Task: estimate the r²SCAN+SOC result for Co6La12Sn (Im-3).
Answer: magnetocrystalline anisotropy constant 0.071 MJ/m³ and magnetocrystalline energy 0.039 meV per magnetic atom

Q: What does r²SCAN give for Co5La12Zn (Immm)?
A: The ΔE_f is -0.04 eV/atom.